We ran r2SCAN meta-GGA on SnInHf4N2 (P-6m2, no. 187) and found that its bulk modulus is 158 GPa.
When Ga8InAg6 (R-3, no. 148) is calculated with r2SCAN meta-GGA, the bulk modulus is 72 GPa.
When Bi8Te3 (R-3m, no. 166) is calculated with r²SCAN+rVV10, the bulk modulus is 35 GPa.
When Mn21Mo2C6 (Fm-3m, no. 225) is calculated with r2SCAN meta-GGA, the bulk modulus is 154 GPa.